Compound & Symmetry & Case & Method & Remark & Surface energy [J/m²] & expt. \\
\hline
monoclinic HfVO4 & P21/c, #14 & (001)-oriented surface, thickness t = 5.1 Å & PET-OMat-S (machine-learned potential) & - & 1.04 & - \\
α-PbO2-type SnO2 & Pbcn, #60 & (100)-oriented surface, thickness t = 4.7 Å & r2SCAN & - & 1.85 & - \\
orthorhombic ZrNb2 & Fmmm, #69 & (010)-oriented surface, thickness t = 9.9 Å & r2SCAN+SOC & doubtful: it includes the strain energy of another functional's geometry & 1.85 & - \\
monoclinic WTi5C6 & C2/m, #12 & (100)-oriented surface, thickness t = 19.2 Å & PBE & doubtful: it includes the strain energy of another functional's geometry & 1.59 & - \\
Mg3ZnSe4 & R-3m & (11-20) surface, 9.6 Å film & PBEsol & - & 0.73 & - \\
sapphire (Al2O3) & - & (0001)-oriented surface, thickness t = 4.3 Å & MACE-MPA-0 (machine-learned potential) & - & 1.70 & Al2O3 (R-3c): mean surface energy = 1 J/m² (from equilibrium with liquid nickel, sessile drop) \\
hexagonal GaSn & P63/mmc, #194 & (10-10)-oriented surface, thickness t = 3.8 Å & PBE & - & 0.46 & - \\
NiAg3 & Pm-3m & (111) surface, 6.8 Å film & PET-OMAD-S (machine-learned potential) & - & 1.19 & - \\
orthorhombic Hg2ZnTe3 & Imm2, #44 & (100)-oriented surface, thickness t = 9.1 Å & MACE-MPA-0 (machine-learned potential) & - & 0.11 & - \\
monoclinic In3Cu5O4 & P2, #3 & (100)-oriented surface, thickness t = 4.5 Å & PBEsol & doubtful: it includes the strain energy of another functional's geometry & 0.69 & - \\
monoclinic CdAl2SnSb4 & Cm, #8 & (010)-oriented surface, thickness t = 6.7 Å & vdW-DF & doubtful: it includes the strain energy of another functional's geometry & 0.49 & - \\
chalcopyrite AgGaTe2 & - & (110)-oriented surface, thickness t = 6.7 Å & PBE & doubtful: it includes the strain energy of another functional's geometry & 0.22 & - \\
bcc In & - & (001)-oriented surface, thickness t = 5.7 Å & revPBE & doubtful: it includes the strain energy of another functional's geometry & 0.33 & In (I4/mmm): mean surface energy = 0.63 J/m² (generally measured just below the melting point) \\
trigonal V2C & P-3m1, #164 & (10-10)-oriented surface, thickness t = 7.5 Å & PBEsol & - & 3.64 & - \\
rhombohedral Li3Ga2 & R-3m, #166 & (0001)-oriented surface, thickness t = 4.6 Å & r2SCAN & doubtful: it includes the strain energy of another functional's geometry & 0.70 & - \\
rhombohedral PbCdSSe & R3m, #160 & (11-20)-oriented surface, thickness t = 4.1 Å & PBEsol & - & 0.25 & - \\
hexagonal ZnSe & - & (10-10)-oriented surface, thickness t = 10.4 Å & LDA & doubtful: it includes the strain energy of another functional's geometry & 0.46 & ZnSe (F-43m): surface energy = 0.6 J/m² ((110) face, fracture energy, fracture experiments) \\
cubic LiI & - & (110)-oriented surface, thickness t = 4.2 Å & PBEsol & - & 0.17 & - \\
monoclinic HfZrO4 & P21/m, #11 & (010)-oriented surface, thickness t = 3.6 Å & PBEsol & doubtful: it includes the strain energy of another functional's geometry & 0.97 & - \\
TiW & Cmmm & (010) surface, 6.8 Å film & PBE & - & 2.46 & - \\
rhombohedral InAlPAs & R3m, #160 & (11-20)-oriented surface, thickness t = 6.1 Å & PET-OMat-S (machine-learned potential) & - & 0.67 & - \\
tetragonal RbCuTe & P4/nmm, #129 & (100)-oriented surface, thickness t = 9.4 Å & PBE & - & 0.13 & - \\
rock-salt AgCl & Fm-3m & (001) surface, 11.2 Å film & LDA & doubtful: it includes the strain energy of another functional's geometry & 0.39 & - \\
HfZrS4 & I-4m2 & (100) surface, 10.1 Å film & PBE & - & 0.23 & - \\
Ba2MnO3 & C2/c & (001) surface, 12.7 Å film & PBE & not the ground state & 0.59 & - \\
PtNiGe2 & Pmc21 & (010) surface, 6.0 Å film & PBEsol & - & 1.89 & - \\
orthorhombic Ba2CdAs2 & Cmc21, #36 & (100)-oriented surface, thickness t = 9.1 Å & PET-MAD-S 1.6 (machine-learned potential) & - & 0.79 & - \\
trigonal Zr2NbN3 & P-3m1, #164 & (10-10)-oriented surface, thickness t = 11.0 Å & PET-OMat-S (machine-learned potential) & - & 2.16 & - \\
orthorhombic PdNiSi2 & Pmn21, #31 & (100)-oriented surface, thickness t = 8.5 Å & PBEsol & - & 1.82 & - \\
D019 MoCo3 & - & (10-10)-oriented surface, thickness t = 13.3 Å & PET-OMat-S (machine-learned potential) & - & 2.83 & - \\
orthorhombic Co2Ge & Pnma, #62 & (010)-oriented surface, thickness t = 5.7 Å & PET-OMat-S (machine-learned potential) & - & 1.76 & - \\
β-Ag2Se & - & (001)-oriented surface, thickness t = 15.4 Å & r2SCAN & doubtful: it includes the strain energy of another functional's geometry & 0.42 & - \\